Computed values

formula, symmetry, theory, V/N [Å3/atom]
ordered GaP0.4As0.4Sb0.2, "R3m, #160", DFT-LDA, 22